Simulation summary

formula & symmetry & system & theory & result \\
\hline
Hf$_{4}$C$_{3}$ & R$\bar{3}$m & (10$\bar{1}$7) surface & DFT (PBEsol) & specific surface energy 2.10 J m-2 \\
Ge$_{2}$SeS & P2$_{1}$/m & silicon at an interstitial site & the study of a defect in DD-RSH-CAM (on r2SCAN+rVV10's structures) & donor ionisation energy E$_{C}$ − E$_{D}$ calculated with DD-RSH-CAM 0.83 eV; DD-RSH-CAM acceptor transition level of the defect relative to the valence band maximum 0.67 eV; min(E$_{T}$ − E$_{V}$, E$_{C}$ − E$_{T}$) for the deepest defect level in DD-RSH-CAM 0.73 eV \\
MnScGe$_{2}$ & Pbam & - & r2SCAN meta-GGA & formation energy of the most stable exchange antisite pair 1.75 eV \\
Y$_{2}$S & P4/nmm & - & r2SCAN meta-GGA & highest magnetic moment on any atom 0.12 μ_B; saturation magnetisation μ_0M_s 0.00 T; absolute spin polarisation at the Fermi level 0.00 %; energetic preference for ferromagnetism over the lowest-lying alternative ordering -7 meV per magnetic atom \\